Calculations on RhRuCaC2 (I-4m2, #119) with PET-OMAD-S (machine-learned potential) yield a bulk modulus B0 of 126 GPa.